Computed values

| formula | symmetry | case | functional | remark | smallest interatomic separation [angstrom] |
|---|---|---|---|---|---|
| titanium orthosilicate | P2/c | - | DFT-PBEsol | - | 1.784 |
| α-lithium metaborate | - | - | DFT-r2SCAN | - | 1.326 |
| Ni2GeSi | P21/m | - | DFT-PBE | - | 2.284 |
| La2CdSnO6 | P21/c | - | DFT-PBEsol | - | 2.009 |
| PdPtTe2 | C2/m | - | DFT-PBE | - | 2.615 |
| Mg5S3Se2 | Cm | - | DFT-PBEsol | - | 2.445 |
| SrGa2Al2 | C2/m | - | DFT-PBEsol | - | 2.556 |
| Rb2Cs2Se3S3 | Cm | - | DFT-PBE | - | 2.107 |
| LiAsSe2 | C2/m | - | DFT-PBEsol | - | 2.342 |
| (111) bcc elemental iron surface | - | 5.6 Å film | DFT-PBEsol | doubtful | 2.314 |
| Si2GeN4 | P21/m | - | DFT-PBEsol | - | 1.732 |
| InSn | C2/m | - | DFT-PBE | - | 2.997 |